* AlCu2Hf (space group P6_3/mmc), on the lattice of TiCu2Al: DFT (PBEsol) room-temperature resistivity 18.1 μΩ cm